DFT results

[r²SCAN+rVV10] orthorhombic CoGeTe (No. 61), neutral Te antisite on the Ge site (TeGe), 24-atom cell (remark: doubtful: the moment doesn't fit the electron count, so bands are partly filled on this k-mesh): total spin magnetic moment of the cell = 1.557 μB, maximum site-projected spin moment = 0.558 μB
[vdW-DF] La2Sc, (110) slab, about 10 Å thick, with Ag for the outermost La: workfunction = 3.08 eV